DFT results

Q: What does r²SCAN give for LaIn2BiSe4 [P2/m]?
A: The mean bond length at the In site for 6-fold coordination is 3.269 angstrom.

Q: What does PBEsol+DMFT give for Mn6BGe2 [P-62m, no. 189]?
A: The largest local d moment surviving at long times in the paramagnet is 2.878 Bohr magnetons and the highest instantaneous on-site magnetic moment of the d electrons is 3.201 Bohr magnetons.

Q: What does r2SCAN+rVV10 give for the (010) surface of WInO4 [Cmmm] (7.0 Å film)?
A: The surface energy is 0.99 J m⁻².

Q: What does GGA-PBEsol give for the (100) surface of Rb2NaLaF6 [I4/m] (6.3 Å film)?
A: The CBM depth below vacuum is 1.50 eV.

Task: estimate the PBEsol+DMFT result for the (100) surface plane of MnRh2Sb [I4/mmm, no. 139] (4.1 Å thick film).
Answer: largest local d moment surviving at long times in the paramagnet 4.184 Bohr magnetons and highest instantaneous on-site magnetic moment of the d electrons 4.248 Bohr magnetons

Task: estimate the GGA-PBEsol result for a slab model of the (110) surface of LuCd (~13 Å thick, outermost Cd replaced by In).
Answer: density of states within about 0.2 eV of the Fermi energy 0.932 states/eV per atom

Task: estimate the optB88-vdW result for a neutral gallium vacancy defect (site 1 of 3) in Y2RuNi3Ga4 [P-4m2, no. 115] (relative to the pure elements, supercell of 30 atoms) (remark: doubtful: it includes the strain energy of another functional's geometry).
Answer: E_form 0.78 eV

Q: What does GGA-PBEsol give for titanium incorporated on the vanadium sublattice (site 1 of 2) in TaNbV2O6 [R3, no. 146] (1 out of 8)?
A: The ΔE_sub is -1.31 eV.

Q: What does r2SCAN+D3(BJ) give for tellurium incorporated on the sulfur sublattice (site 2 of 3) in Mo5S3Se7 [Cm, no. 8] (11.1% Te doping)?
A: The calculated largest spacing between adjacent energy levels near the Fermi level is 1.000 eV and the calculated energy separation between the highest filled and lowest empty states is 1.000 eV.

Q: What does GGA-PBEsol give for a neutral strontium vacancy defect in SrCa2Pd2 [P4/mbm, no. 127] (relative to the pure elements, supercell of 30 atoms)?
A: The E_form is 1.37 eV.

Task: estimate the HSE result for the (001) surface plane of Hf4TaN4 [I4/m, no. 87] (9.1 Å thick film) (remark: doubtful: it includes the strain energy of another functional's geometry).
Answer: surface energy 1.74 J m⁻²

Task: estimate the GGA-PBEsol result for the (10-10) surface of TaAs [P63/mmc] (8.7 Å film).
Answer: surface energy 1.76 J m⁻²

Task: estimate the GGA-PBEsol result for PtAuSn4 [P4/mmm].
Answer: average volume per atom 23.6 Å3/atom

Task: estimate the optPBE-vdW result for the (311) surface plane of L12 Ni3Fe [Pm-3m, no. 221] (5.3 Å thick film).
Answer: work function 4.75 eV

Task: estimate the r2SCAN+D3(BJ)-ATM result for the (10-10) surface plane of Ti4In3 [P63/m, no. 176] (13.8 Å thick film).
Answer: density of states within about 0.2 eV of the Fermi energy 1.164 states/eV per atom

Task: estimate the HSE result for the (110) surface plane of VMnAl2 [F-43m, no. 216] (12.4 Å thick film) (remark: doubtful: it includes the strain energy of another functional's geometry).
Answer: surface energy -1.64 J m⁻²

Task: estimate the r²SCAN result for gallium incorporated on the molybdenum sublattice in rocksaline MgMoN2 (5.56% Ga doping).
Answer: a 2.917 angstrom, c 10.50 angstrom, average nearest-neighbor distance at the 6-coordinate dopant site 2.148 angstrom and relative change in volume per atom 0.333 %

Q: What does HSE give for the (010) surface plane of YScInN3 [Pmmn, no. 59] (4.7 Å thick film)?
A: The surface energy is 0.93 J m⁻².

Q: What does GGA-PBEsol give for a neutral Ba vacancy in BaSrMg4 [F-43m] (24-atom cell, from the pure elements) (remark: doubtful)?
A: The E_form is 1.85 eV.

Task: estimate the SCAN+rVV10 result for a slab model of the (100) surface of Ni2Si (around 8 Å in thickness).
Answer: work function 4.91 eV

Task: estimate the HSE result for Cu substituting for Pd (site 1 of 3) in Pd3Ni5Ge4 [Pm] (1 in 6).
Answer: density of states within about 0.4 eV of the Fermi energy 0.328 states/eV per atom

Task: estimate the r2SCAN+D4 result for a neutral indium self-interstitial in In2Ga2PAs3 [Fmm2, no. 42] (relative to the pure elements, supercell of 32 atoms) (remark: doubtful: it includes the strain energy of another functional's geometry).
Answer: E_form 3.69 eV

Q: What does GGA-PBEsol give for Ag2Te2Se [C2/m, no. 12]?
A: The elastic Debye temperature θD is 109.0 K.

Task: estimate the GGA-PBEsol result for the (100) surface of Ir2Pt [I4/mmm] (5.5 Å film).
Answer: surface energy 2.95 J m⁻²

Q: What does HSE06+D3 give for CaOBr [C2/m, no. 12]?
A: The calculated minimum direct band gap is 5.082 eV and the harmonic mean of the directional hole effective masses is 1.121 mₑ.

Q: What does GGA-PBEsol give for a slab model of the (001) surface of TiZnBi (~14 Å slab cut parallel to {001} of the tetragonal parent structure, with Sn occupying the outermost Bi sites)?
A: The mean NN distance is 2.771 angstrom, the height difference Δz between the highest and lowest atoms is 10.86 angstrom and the nearest-neighbor distance between a substituted site and the rest of the film is 2.876 angstrom.

Task: estimate the r²SCAN result for Fe substituting for Cu in infinite-layer SrCuO2 [P4/mmm] (1 in 8).
Answer: a 3.916 angstrom, c 3.447 angstrom, average nearest-neighbor distance at the 4-coordinate dopant site 1.887 angstrom and relative change in volume per atom 0.440 %

Task: estimate the r²SCAN result for bismuth incorporated on the niobium sublattice in ferroelectric LiNbO3 [R3c, no. 161] (1 out of 8).
Answer: calculated largest spacing between adjacent energy levels near the Fermi level 2.480 eV and calculated energy separation between the highest filled and lowest empty states 2.480 eV
In experiments on undoped LiNbO3 (R3c), the optical gap is 3.8 eV (single crystal, approximate, absorption edge at 330 nm).

Q: What does r2SCAN+D3(BJ)-ATM give for nitrogen incorporated on the oxygen sublattice (next to 1 Zr) in SrLa2ZrO6 [R3, no. 146] (16.7% N doping)?
A: The total spin magnetic moment of the cell is 1 Bohr magnetons and the max. atomic spin moment ms is 0.725 Bohr magnetons.

Task: estimate the HSE result for Zr4Au4AlGa3 [P-43m, no. 215].
Answer: average volume per atom 20.5 Å3/atom

Q: What does r²SCAN give for In2SbP [P-4m2]?
A: The average volume per atom is 30.2 Å3/atom.

Task: estimate the r²SCAN result for the (100) surface plane of W2CoPt [I4/mmm, no. 139] (5.6 Å thick film).
Answer: calculated band gap 0.00 eV